cubic Pa6GaSi (#225)
functional: r2SCAN
crystallographic density D_x: 13.80 g/cm3
signed distance to the hull of all other phases (positive above): 10 meV per atom
E_coh: 5.97 eV/atom
electronic DOS g(E_F): 1.89 per eV per atom

orthorhombic WFeB (#62)
functional: r2SCAN
magnetic moment: 0.00 μB/atom